Simulation summary

r2SCAN run on Si, (Sb_Si–C_i) defect complex, Cs-symmetric defect, net charge 0 finished: average C–Si bond length (3 bonds of the defect C, 64-site supercell, single k-point) = 1.772 angstrom, net μ_spin = 1 μB